First-principles data

AlFeGe (#129) was studied in PET-OMat-S (machine-learned potential), where its mean atomic volume equals 14.4 Å³/atom.